Relaxed structures from a DFT study of these cases:
- an O vacancy with 2 N in place of 2 O beside it near the interface of Al2SiO5 on GaN(0001)
- an O vacancy near the interface of Al2SiO5 on GaN(0001)

They can include metastable forms and reference structures, such as a clean host or a free molecule. Learned potentials proposed many of the starting structures, and made any amorphous part.

A periodic cell (Al30Ga75H4N77O73Si15, charge +2), relaxed in r2SCAN:
274
Lattice="11.4785 0 0 -0.4415 11.47 0 0.5053 -0.5656 23.5528" pbc="T T T"
N 3.579 0.906 0.048
N 4.975 6.257 0.014
N 0.461 1.657 0.058
N 2.698 3.946 0.094
N 8.077 5.534 0.088
N 10.298 7.827 0.07
N 0.977 10.121 0.055
N 9.364 10.862 0.06
N 7.172 8.572 0.267
Ga 8.449 0.72 0.498
Ga 5.367 1.484 0.524
Ga 10.681 2.989 0.648
Ga 7.572 3.708 0.553
Ga 4.506 4.477 0.586
Ga 1.422 5.277 0.635
Ga 9.876 5.99 0.619
Ga 3.638 7.508 0.576
Ga 5.808 9.853 0.581
Ga 2.791 10.547 0.611
Ga 2.231 2.176 0.691
Ga 6.692 6.766 0.658
Ga 0.597 8.316 0.667
Ga 8.947 9.069 0.663
Ga -0.347 11.376 0.709
N 8.458 0.674 2.486
N 5.385 1.432 2.503
N 7.59 3.722 2.53
N 2.284 2.173 2.62
N 10.68 2.964 2.601
N 4.505 4.476 2.565
N 1.422 5.275 2.589
N 9.817 6.019 2.579
N 6.711 6.778 2.624
N 3.614 7.536 2.561
N 0.558 8.312 2.598
N 8.934 9.082 2.614
N 5.828 9.866 2.56
N 2.747 10.599 2.571
N -0.36 11.362 2.632
Ga 6.707 0.18 3.18
Ga 3.632 0.908 3.206
Ga 0.519 1.684 3.245
Ga 8.903 2.451 3.179
Ga 5.829 3.211 3.18
Ga 2.742 3.974 3.197
Ga 11.138 4.747 3.215
Ga 8.049 5.492 3.2
Ga 4.929 6.257 3.198
Ga 1.873 7.038 3.241
Ga 10.266 7.797 3.22
Ga 7.148 8.578 3.201
Ga 4.06 9.32 3.195
Ga 0.989 10.1 3.234
Ga 9.337 10.886 3.21
N 6.707 0.16 5.145
N 8.909 2.447 5.148
N 3.624 0.913 5.167
N 0.53 1.68 5.195
N 5.828 3.211 5.152
N 2.741 3.971 5.16
N 11.136 4.743 5.166
N 8.039 5.502 5.168
N 4.942 6.267 5.157
N 1.865 7.042 5.185
N 10.256 7.814 5.173
N 7.146 8.572 5.157
N 4.065 9.328 5.16
N 0.981 10.104 5.182
N 9.349 10.873 5.163
Ga 11.565 -0.108 5.812
Ga 8.467 0.669 5.791
Ga 5.381 1.431 5.787
Ga 2.304 2.191 5.808
Ga 10.68 2.96 5.777
Ga 7.588 3.715 5.786
Ga 4.5 4.487 5.788
Ga 1.428 5.251 5.79
Ga 9.816 6.022 5.775
Ga 6.701 6.786 5.777
Ga 3.635 7.545 5.809
Ga 0.552 8.324 5.811
Ga 8.911 9.084 5.784
Ga 5.824 9.844 5.796
Ga 2.746 10.601 5.818
N 5.372 1.434 7.748
N 10.684 2.959 7.737
N 1.43 5.254 7.737
N 9.826 6.027 7.732
N 6.7 6.786 7.74
N 8.907 9.083 7.737
N 11.558 -0.114 7.777
N 8.467 0.668 7.754
N 2.3 2.19 7.779
N 7.589 3.714 7.783
N 4.496 4.493 7.755
N 3.643 7.534 7.759
N 0.567 8.335 7.764
N 5.824 9.841 7.756
N 2.746 10.594 7.784
Ga 11.156 4.739 8.345
Ga 8.049 5.54 8.296
Ga 10.267 7.836 8.329
Ga 6.692 0.159 8.37
Ga 3.621 0.902 8.412
Ga 0.52 1.677 8.37
Ga 8.946 2.433 8.355
Ga 5.785 3.212 8.362
Ga 2.733 3.989 8.402
Ga 4.946 6.264 8.423
Ga 1.879 7.031 8.389
Ga 7.15 8.564 8.39
Ga 4.066 9.305 8.424
Ga 0.983 10.115 8.444
Ga 9.34 10.854 8.396
N 6.667 0.175 10.313
N 0.491 1.683 10.326
N 11.168 4.737 10.296
N 8.078 5.526 10.28
N 1.884 7.026 10.323
N 10.285 7.849 10.258
N 3.62 0.906 10.382
N 8.943 2.457 10.392
N 5.8 3.232 10.381
N 2.727 3.994 10.371
N 4.965 6.237 10.395
N 7.15 8.537 10.352
N 4.073 9.274 10.373
N 9.292 10.871 10.357
N 0.97 10.148 10.452
Ga 7.591 3.745 10.594
Ga 9.876 6.067 10.763
Ga 2.263 2.19 10.881
Ga 0.569 8.307 10.919
Ga 11.488 -0.081 10.981
Ga 8.398 0.668 10.958
Ga 5.372 1.423 10.986
Ga 10.724 2.996 10.981
Ga 1.42 5.283 11.013
Ga 6.724 6.755 10.959
Ga 8.923 9.048 10.999
Ga 5.824 9.835 10.953
Ga 4.463 4.504 11.066
Ga 3.628 7.51 11.097
Ga 2.794 10.569 11.085
H 9.087 8.95 12.524
O 9.976 6.012 12.611
O 2.154 2.09 12.736
O 0.881 8.114 12.728
O 6.109 10.152 12.716
O 11.054 0.349 12.806
O 8.179 0.854 12.842
O 6.978 6.358 12.784
O 3.336 10.365 12.815
O 5.349 1.655 12.874
O 11.077 3.169 12.875
O 4.17 4.124 12.91
O 1.182 5.414 12.913
O 3.595 7.039 12.862
Al 0.553 1.747 13.53
Al 11.053 4.879 13.542
Al 3.746 2.22 13.617
Al 8.53 5.937 13.581
Al 9.527 0.094 13.758
Al 2.172 6.673 13.773
Al 6.732 1.224 13.896
Si 0.564 8.879 14.118
O 1.164 10.361 14.129
Si 6.47 9.926 14.23
O 8.161 10.069 14.332
Si 2.78 10.743 14.278
Si 4.233 4.742 14.446
Al 6.347 6.972 14.428
N 9.223 4.513 14.514
O 3.412 0.827 14.58
O 10.544 8.773 14.608
O 8.148 7.178 14.774
O 5.927 8.576 14.85
O 5.546 5.52 14.886
O 9.801 1.193 15.03
O 1.409 7.77 15.049
O 6.443 -0.206 15.098
N 7.334 2.446 15.093
O 3.953 3.251 15.111
O 2.954 5.559 15.104
O 0.805 1.733 15.211
Al 9.131 2.758 15.19
Al 8.949 8.691 15.206
O 11.331 5.642 15.332
O 3.334 10.037 15.624
Si 9.907 5.051 15.975
Al 0.452 7.002 16.373
Al 1.078 0.818 16.628
Si 6.657 2.486 16.62
O 10.183 3.541 16.599
O 5.211 1.679 16.667
O 0.761 10.549 16.717
Al 3.538 2.476 16.773
O 8.842 9.204 16.807
Al 6.109 -0.009 16.963
O 1.824 3.552 16.995
Al 2.838 5.1 17.006
O 9.445 6.201 16.956
O 2.746 0.95 17.24
Al 2.802 10.639 17.186
O 6.772 3.899 17.34
O 1.578 6.265 17.459
O 11.28 8.167 17.468
O 7.343 1.267 17.573
Al 11.685 3.205 17.63
O 4.09 3.952 17.742
O 3.931 6.659 17.711
O 6.673 6.84 17.669
Si 0.474 9.522 17.947
O 6.602 10.046 17.864
O 11.528 1.444 17.968
Si 8.195 9.715 18.146
O 4.345 10.872 18.067
Al 8.324 6.616 18.244
O 2.122 9.16 18.183
Si 5.328 6.929 18.53
Al 2.484 7.427 18.495
Al 5.62 4.088 18.649
O 9.246 -0.4 18.76
O 11.203 4.168 18.997
O 8.282 8.31 19.118
O 11.317 10.338 19.139
Al 10.773 0.305 19.178
O 4.981 8.307 19.342
Al 5.383 10.08 19.263
Al 7.544 1.625 19.356
O 9.092 2.544 19.395
O 8.728 5.296 19.352
Si 9.711 4.063 19.621
O 5.475 5.626 19.568
O 6.225 2.793 19.675
O 6.891 0.074 20.023
O 2.134 6.975 20.079
O 10.712 0.948 20.906
Al 8.033 8.211 20.924
O 10.152 3.787 21.239
O 5.314 9.976 21.151
O 1.778 -0.368 21.333
O 1.428 2.583 21.318
O 2.37 4.726 21.317
O 7.677 1.895 21.363
O 4.615 2.558 21.431
O 9.402 7.296 21.372
O 6.501 7.49 21.427
O 0.223 8.653 21.442
O 2.914 9.007 21.405
O 8.004 9.895 21.355
Al 9.448 2.123 21.527
Si 6.25 2.874 21.502
O 6.691 4.432 21.534
Al 5.745 5.877 21.513
O 0.306 6.014 21.464
Si 2.472 6.345 21.515
O 4.122 6.671 21.531
Si 6.694 10.81 21.522
Al 0.468 4.223 21.592
Al 4.582 8.433 21.606
Al 0.838 0.996 21.74
Al 3.066 3.189 21.794
Si 1.509 9.592 21.83
Si 10.905 7.303 21.867
H 4.035 0.344 22.579
H 8.538 5 22.621
H 9.873 10.241 22.592
N 7.155 -0.363 23.294
N 9.465 1.924 23.438
N 6.319 2.663 23.432
N 2.334 6.508 23.382
N 11.69 4.161 23.524
N 4.606 8.716 23.542

A periodic cell (Al30Ga75H4N77O73Si15), relaxed in r2SCAN:
274
Lattice="11.4785 0 0 -0.4415 11.47 0 0.5053 -0.5656 23.5528" pbc="T T T"
N 3.578 0.89 0.045
N 7.227 8.577 0.049
N 0.468 1.642 0.068
N 2.706 3.937 0.092
N 8.077 5.523 0.085
N 10.285 7.824 0.079
N 0.976 10.106 0.064
N 9.365 10.852 0.077
Ga 8.438 0.707 0.484
Ga 5.372 1.468 0.516
Ga 7.568 3.7 0.545
Ga 10.681 2.975 0.649
Ga 4.523 4.472 0.575
Ga 1.425 5.267 0.635
Ga 9.872 5.982 0.616
Ga 6.699 6.798 0.627
Ga 3.634 7.484 0.556
Ga 5.839 9.801 0.574
Ga 2.806 10.519 0.596
Ga 2.239 2.167 0.687
Ga 0.585 8.3 0.671
Ga 8.926 9.058 0.715
Ga -0.346 11.361 0.715
N 8.455 0.667 2.485
N 5.384 1.422 2.504
N 7.588 3.716 2.53
N 5.836 9.852 2.546
N 2.285 2.167 2.62
N 10.678 2.956 2.605
N 4.508 4.467 2.564
N 1.422 5.264 2.593
N 9.816 6.013 2.581
N 6.718 6.78 2.595
N 3.613 7.526 2.556
N 0.555 8.304 2.607
N 8.936 9.077 2.641
N 2.749 10.59 2.566
N -0.359 11.356 2.64
Ga 6.702 0.16 3.171
Ga 3.633 0.898 3.198
Ga 0.52 1.678 3.242
Ga 8.897 2.444 3.173
Ga 5.826 3.203 3.175
Ga 2.749 3.969 3.193
Ga 11.135 4.742 3.212
Ga 8.037 5.496 3.187
Ga 4.942 6.255 3.177
Ga 1.879 7.031 3.236
Ga 10.262 7.793 3.226
Ga 7.146 8.566 3.2
Ga 4.07 9.309 3.179
Ga 0.993 10.092 3.229
Ga 9.334 10.878 3.215
N 6.7 0.158 5.143
N 8.903 2.445 5.147
N 4.939 6.261 5.149
N 3.619 0.909 5.162
N 0.526 1.678 5.194
N 5.822 3.208 5.154
N 2.738 3.966 5.16
N 11.132 4.74 5.167
N 8.034 5.498 5.163
N 1.862 7.035 5.185
N 10.253 7.807 5.181
N 7.139 8.567 5.159
N 4.059 9.323 5.153
N 0.977 10.101 5.18
N 9.343 10.875 5.169
Ga 11.559 -0.109 5.808
Ga 8.457 0.668 5.789
Ga 5.374 1.428 5.785
Ga 2.3 2.189 5.806
Ga 10.673 2.957 5.774
Ga 7.582 3.715 5.783
Ga 4.495 4.488 5.787
Ga 1.424 5.245 5.788
Ga 9.807 6.016 5.773
Ga 6.695 6.78 5.771
Ga 3.634 7.54 5.799
Ga 0.548 8.318 5.805
Ga 8.903 9.081 5.774
Ga 5.816 9.84 5.787
Ga 2.744 10.597 5.811
N 5.355 1.437 7.749
N 10.673 2.961 7.733
N 1.422 5.248 7.737
N 9.813 6.023 7.731
N 6.69 6.781 7.737
N 8.896 9.083 7.725
N 5.813 9.841 7.749
N 11.547 -0.111 7.77
N 8.451 0.672 7.753
N 2.289 2.191 7.775
N 7.578 3.716 7.784
N 4.482 4.492 7.761
N 3.637 7.531 7.753
N 0.56 8.333 7.757
N 2.739 10.599 7.777
Ga 11.147 4.74 8.347
Ga 8.037 5.54 8.304
Ga 10.256 7.837 8.314
Ga 6.673 0.16 8.364
Ga 3.603 0.906 8.424
Ga 0.511 1.681 8.37
Ga 8.935 2.436 8.356
Ga 5.774 3.212 8.367
Ga 2.721 3.981 8.417
Ga 4.939 6.263 8.428
Ga 1.873 7.028 8.382
Ga 7.139 8.562 8.379
Ga 4.054 9.305 8.415
Ga 0.976 10.117 8.431
Ga 9.326 10.854 8.384
N 10.268 7.856 10.237
N 6.637 0.178 10.305
N 0.471 1.69 10.315
N 11.155 4.746 10.295
N 8.063 5.531 10.294
N 1.873 7.026 10.313
N 7.136 8.539 10.333
N 9.272 10.873 10.339
N 3.591 0.914 10.393
N 8.931 2.463 10.39
N 5.787 3.234 10.384
N 2.706 3.985 10.388
N 4.957 6.239 10.403
N 4.055 9.278 10.359
N 0.96 10.153 10.424
Ga 7.578 3.747 10.606
Ga 9.867 6.077 10.764
Ga 8.372 0.671 10.934
Ga 2.222 2.184 10.95
Ga 0.552 8.316 10.892
Ga 5.806 9.832 10.938
Ga 11.48 -0.078 10.963
Ga 5.344 1.427 10.999
Ga 10.719 3.004 10.993
Ga 1.408 5.29 11.021
Ga 6.713 6.768 10.98
Ga 8.907 9.053 10.987
Ga 4.445 4.505 11.076
Ga 3.611 7.519 11.093
Ga 2.774 10.57 11.087
H 9.061 8.931 12.508
O 9.999 6.081 12.608
O 0.86 8.153 12.685
O 6.094 10.079 12.702
O 11.036 0.298 12.755
O 8.102 0.85 12.807
O 2.066 2.059 12.789
O 7.011 6.447 12.813
O 3.318 10.34 12.809
O 5.298 1.664 12.873
O 11.065 3.226 12.861
O 4.152 4.146 12.912
O 1.183 5.441 12.918
O 3.593 7.065 12.855
Al 3.663 2.19 13.644
Al 11.047 4.923 13.553
Al 8.572 6.059 13.608
Al 9.49 0.139 13.682
Al 0.342 1.739 13.691
Al 2.207 6.654 13.794
Al 6.684 1.255 13.91
Si 0.558 8.885 14.087
O 1.157 10.366 14.132
Si 6.469 9.937 14.221
O 8.164 10.126 14.294
Si 2.78 10.716 14.284
N 9.222 4.607 14.516
Si 4.255 4.73 14.454
Al 6.368 7.002 14.478
O 3.476 0.782 14.607
O 10.54 8.764 14.571
O 10.021 1.44 14.675
O 8.167 7.271 14.829
O 5.564 5.531 14.874
O 5.937 8.605 14.892
O 1.412 7.771 15.008
O 6.425 -0.205 15.08
N 7.356 2.44 15.07
Al 9.111 2.838 15.108
O 3.962 3.238 15.109
O 2.98 5.556 15.107
O 0.975 1.794 15.275
O 11.343 5.657 15.349
Al 8.979 8.799 15.256
O 3.319 9.982 15.621
Si 9.904 5.091 16.001
Al 0.484 7.019 16.362
Si 6.709 2.475 16.597
O 10.18 3.555 16.57
Al 1.154 0.856 16.672
O 5.257 1.671 16.664
O 8.954 9.604 16.74
O 0.813 10.586 16.723
Al 3.589 2.471 16.784
Al 6.153 -0.022 16.972
O 1.852 3.587 17.049
Al 2.872 5.108 17.045
O 9.45 6.225 16.996
Al 2.826 10.63 17.183
O 2.81 0.956 17.298
O 6.822 3.879 17.335
O 1.615 6.308 17.445
O 11.277 8.211 17.394
O 7.39 1.248 17.553
Al 11.693 3.221 17.602
O 4.141 3.934 17.734
O 3.959 6.611 17.697
O 6.703 6.814 17.744
Si 0.476 9.542 17.926
O 6.646 10.041 17.88
O 11.548 1.462 17.975
O 4.379 10.838 18.044
O 2.12 9.168 18.192
Si 8.272 9.767 18.173
Al 8.379 6.689 18.346
Al 2.547 7.449 18.5
Al 5.676 4.053 18.645
Si 5.339 6.886 18.56
O 9.196 -0.293 18.859
O 11.212 4.168 18.983
O 8.458 8.361 18.971
O 11.291 10.354 19.107
Al 10.773 0.338 19.189
Al 5.406 10.027 19.248
Al 7.61 1.547 19.341
O 4.877 8.279 19.298
O 9.133 2.523 19.411
O 8.743 5.277 19.368
Si 9.728 4.055 19.619
O 5.434 5.566 19.579
O 6.281 2.744 19.66
O 6.853 0.059 20.042
O 2.095 6.949 20.044
O 10.739 0.943 20.931
O 5.284 9.935 21.138
O 10.179 3.778 21.241
O 1.794 -0.395 21.339
O 1.45 2.554 21.328
O 2.326 4.708 21.321
O 9.381 7.258 21.347
O 7.707 1.873 21.368
O 4.632 2.597 21.404
O 6.346 7.445 21.353
O 2.894 8.941 21.425
O 7.959 9.837 21.367
Al 9.467 2.115 21.525
Si 6.284 2.863 21.463
O 6.717 4.418 21.523
Al 5.683 5.814 21.521
O 0.322 6.023 21.493
Si 2.405 6.339 21.497
O 4.054 6.612 21.529
O 0.196 8.652 21.453
Si 6.666 10.768 21.515
Al 0.477 4.209 21.601
Al 4.588 8.362 21.578
Al 7.917 8.115 21.679
Al 0.86 0.974 21.75
Al 3.075 3.19 21.788
Si 1.504 9.562 21.838
Si 10.874 7.299 21.871
H 4.036 0.328 22.576
H 8.539 4.973 22.616
H 9.881 10.218 22.609
N 7.142 -0.382 23.293
N 9.469 1.915 23.444
N 6.323 2.643 23.426
N 2.315 6.492 23.396
N 11.692 4.147 23.532
N 5.482 5.677 23.55
N 4.618 8.688 23.535

A periodic cell (Al30Ga75H4N77O73Si15, charge +4), relaxed in r2SCAN:
274
Lattice="11.4785 0 0 -0.4415 11.47 0 0.5053 -0.5656 23.5528" pbc="T T T"
N 3.584 0.925 0.009
N 0.471 1.651 0.01
N 2.771 3.933 0.047
N 4.963 6.275 0.023
N 0.976 10.136 0.031
N 8.094 5.549 0.074
N 10.268 7.843 0.065
N 7.218 8.581 0.054
N 9.364 10.865 0.053
Ga 8.454 0.731 0.436
Ga 5.379 1.446 0.518
Ga 10.694 2.974 0.629
Ga 7.662 3.736 0.59
Ga 9.896 6.011 0.637
Ga 3.611 7.537 0.59
Ga 5.85 9.826 0.594
Ga 2.787 10.56 0.623
Ga 2.231 2.176 0.682
Ga 4.497 4.549 0.692
Ga 1.438 5.278 0.65
Ga 6.707 6.818 0.67
Ga 0.565 8.334 0.685
Ga 8.921 9.08 0.728
Ga -0.35 11.381 0.71
N 8.478 0.709 2.443
N 5.408 1.461 2.478
N 7.621 3.744 2.526
N 5.86 9.888 2.55
N 2.303 2.204 2.606
N 10.698 2.982 2.579
N 4.528 4.505 2.609
N 1.451 5.283 2.59
N 9.846 6.041 2.584
N 6.739 6.807 2.612
N 3.634 7.566 2.57
N 0.571 8.342 2.612
N 8.954 9.107 2.645
N 2.762 10.632 2.571
N -0.339 11.391 2.629
Ga 6.737 0.2 3.175
Ga 3.654 0.939 3.211
Ga 8.932 2.465 3.194
Ga 5.86 3.231 3.197
Ga 2.763 3.993 3.24
Ga 11.159 4.765 3.231
Ga 8.071 5.534 3.216
Ga 4.966 6.305 3.228
Ga 7.17 8.6 3.23
Ga 4.088 9.355 3.199
Ga 9.355 10.914 3.218
Ga 0.54 1.708 3.254
Ga 1.894 7.066 3.251
Ga 10.284 7.825 3.252
Ga 1.007 10.129 3.251
N 6.745 0.208 5.146
N 3.66 0.96 5.169
N 0.564 1.722 5.204
N 8.948 2.484 5.158
N 5.87 3.251 5.153
N 2.777 4.007 5.192
N 11.17 4.776 5.185
N 8.079 5.535 5.172
N 4.981 6.304 5.181
N 1.897 7.076 5.197
N 10.293 7.839 5.201
N 7.18 8.604 5.182
N 4.092 9.374 5.161
N 1.012 10.146 5.199
N 9.382 10.919 5.175
Ga 11.597 -0.063 5.828
Ga 8.504 0.713 5.818
Ga 5.419 1.481 5.802
Ga 2.336 2.227 5.831
Ga 10.714 2.996 5.809
Ga 7.628 3.758 5.808
Ga 4.548 4.522 5.816
Ga 1.46 5.291 5.816
Ga 9.842 6.051 5.812
Ga 6.748 6.81 5.805
Ga 3.672 7.59 5.811
Ga 0.586 8.364 5.83
Ga 8.953 9.123 5.789
Ga 5.853 9.887 5.79
Ga 2.782 10.65 5.828
N 8.973 9.126 7.744
N 11.606 -0.053 7.804
N 8.519 0.724 7.796
N 5.417 1.509 7.764
N 2.337 2.238 7.808
N 10.728 3.008 7.779
N 7.637 3.768 7.785
N 4.559 4.528 7.789
N 1.477 5.304 7.774
N 9.857 6.059 7.781
N 6.763 6.806 7.774
N 3.692 7.593 7.764
N 0.613 8.392 7.793
N 5.858 9.892 7.75
N 2.789 10.67 7.804
Ga 6.719 0.215 8.35
Ga 7.201 8.612 8.341
Ga 3.679 0.977 8.442
Ga 0.565 1.732 8.408
Ga 8.969 2.52 8.407
Ga 5.879 3.27 8.441
Ga 2.794 4.031 8.409
Ga 11.199 4.789 8.375
Ga 8.091 5.545 8.402
Ga 4.991 6.315 8.418
Ga 1.937 7.094 8.39
Ga 10.316 7.865 8.353
Ga 4.097 9.368 8.422
Ga 9.397 10.891 8.402
Ga 1.033 10.181 8.456
N 6.695 0.235 10.294
N 1.964 7.107 10.334
N 10.364 7.868 10.3
N 7.208 8.608 10.277
N 3.688 1.01 10.432
N 0.549 1.746 10.405
N 8.989 2.54 10.419
N 2.796 4.043 10.395
N 11.231 4.795 10.357
N 8.131 5.547 10.423
N 5.004 6.305 10.399
N 4.092 9.366 10.387
N 9.373 10.889 10.398
N 5.898 3.288 10.455
N 1.033 10.236 10.495
Ga 8.458 0.721 10.817
Ga 9.934 6.102 10.843
Ga 6.762 6.854 10.908
Ga 0.644 8.383 10.912
Ga 5.884 9.89 10.861
Ga 11.54 -0.016 11.023
Ga 2.321 2.263 10.951
Ga 10.755 3.054 10.997
Ga 4.546 4.556 11.044
Ga 1.511 5.358 10.95
Ga 8.96 9.057 10.991
Ga 5.454 1.493 11.061
Ga 7.654 3.779 11.066
Ga 3.706 7.596 11.102
Ga 2.86 10.681 11.103
H 9.047 8.708 12.49
O 8.193 0.841 12.651
O 1.032 8.278 12.726
O 5.977 9.913 12.651
O 10.052 5.956 12.805
O 6.973 6.724 12.763
O 2.211 2.212 12.863
O 4.28 4.222 12.937
O 1.355 5.53 12.867
O 3.736 7.257 12.918
O 3.382 10.889 12.883
O 11.085 0.475 12.96
O 5.513 1.777 13.012
O 11.102 3.274 12.963
N 7.728 3.489 13.359
Al 11.33 4.943 13.53
Al 8.506 6.264 13.508
Al 0.574 1.884 13.605
Al 3.905 2.391 13.647
Al 9.465 0.188 13.679
Al 2.314 6.765 13.754
Al 7.113 1.516 13.892
N 8.171 4.389 14.101
Si 0.618 8.941 14.131
Si 6.476 10.07 14.115
O 8.154 10.127 14.077
O 1.335 10.385 14.309
Al 6.326 7.257 14.386
Si 2.831 11.039 14.359
Si 4.408 4.859 14.461
O 10.564 9.059 14.471
O 3.291 1.149 14.833
O 8.186 7.41 14.785
O 6.436 -0.038 14.94
O 5.679 5.726 14.864
O 8.814 1.158 14.995
O 1.27 7.649 15.016
O 5.962 8.831 15.01
O 3.072 5.62 15.052
Al 8.989 8.937 15.138
O 4.28 3.364 15.176
O 11.339 5.131 15.331
O 0.296 1.83 15.379
O 3.514 10.382 15.739
Si 8.386 4.179 15.934
O 6.979 3.36 16.165
Al 0.334 6.666 16.228
O 9.627 3.181 16.314
O 1.893 3.495 16.411
Al 3.375 2.286 16.537
Al 11.567 3.608 16.463
O 8.635 5.601 16.53
O 8.775 9.855 16.573
Al 5.095 10.979 16.589
Al 0.772 0.701 16.681
Al 9.319 1.411 16.658
O 0.627 10.42 16.704
O 5.194 1.374 16.774
Al 2.83 4.96 16.888
O 10.975 7.922 17.116
Si 6.453 2.264 17.216
O 2.431 0.896 17.295
Al 2.475 10.553 17.304
O 1.475 6.064 17.371
O 7.732 1.289 17.53
O 10.749 0.863 17.616
O 3.812 6.34 17.651
O 6.352 10.019 17.743
O 3.883 3.609 17.843
Si 0.204 9.218 17.765
O 6.48 6.237 17.896
O 1.86 8.879 17.99
Si 8.008 9.643 17.972
Al 8.205 6.386 18.102
O 4.03 10.663 18.131
O 11.239 3.855 18.198
Al 2.4 7.222 18.418
O 8.226 8.126 18.467
Si 5.127 6.577 18.613
O 6.324 2.805 18.765
O 8.49 10.855 18.938
O 11.067 9.976 19.01
O 9.036 5.175 19.097
O 4.735 8.06 19.144
Al 5.154 9.766 19.112
Al 10.532 -0.075 19.235
Si 10.006 3.916 19.227
O 9.23 2.434 19.294
Al 4.886 3.727 19.277
Al 7.656 1.631 19.427
O 4.981 5.398 19.776
O 2.08 6.914 20.025
O 6.88 0.31 20.235
O 10.717 0.853 20.829
O 10.513 3.719 20.857
O 5.294 9.889 20.926
O 4.796 2.943 20.998
O 1.73 -0.418 21.213
O 7.727 2.338 21.185
O 1.565 2.522 21.288
O 2.367 4.728 21.321
O 9.368 7.247 21.294
O 6.286 7.469 21.321
O 7.918 9.761 21.315
Al 9.569 2.211 21.381
O 0.185 8.646 21.438
O 2.883 9.006 21.359
O 6.735 4.61 21.454
O 0.372 6.048 21.516
Si 2.341 6.377 21.526
Si 6.651 10.724 21.45
Al 0.573 4.226 21.636
Al 5.567 5.903 21.618
O 3.975 6.719 21.625
Al 4.54 8.428 21.646
Al 0.862 0.967 21.683
Al 7.884 8.061 21.711
Si 6.411 3.105 21.795
Al 3.127 3.22 21.778
Si 1.48 9.575 21.807
Si 10.854 7.305 21.863
H 4.026 0.29 22.543
H 8.56 5.04 22.606
H 9.899 10.205 22.588
N 7.136 -0.362 23.222
N 9.475 1.958 23.316
N 2.288 6.506 23.43
N 6.314 2.705 23.462
N 11.701 4.147 23.509
N 4.615 8.752 23.539
